Bi2AsTe (space group R-3m, No. 166)
functional: DFT-PBEsol
formation energy: 0.0 eV per atom

Al3B3Sb4As2 (space group P3m1, No. 156)
functional: DFT-HSE06
lowest optical phonon at the zone centre (negative if imaginary): 36.95 cm⁻¹